With r2SCAN, we obtain for CuBr2 (C2/m) a density of states within about 0.2 eV of the Fermi energy of 0.690 states/eV per atom and a mean carrier speed at the Fermi energy of 3.401 10⁵ m/s.
With HSE06, we obtain for InRh2Pu2 (P4/mbm, tetragonal) (+1.5% shear strain between [110] and [001]) a density of states within about 0.2 eV of the Fermi energy of 0.396 states/eV per atom, an electron spin polarization in an energy window around EF of 10.79 % and a largest on-site spin moment of 4.679 Bohr magnetons.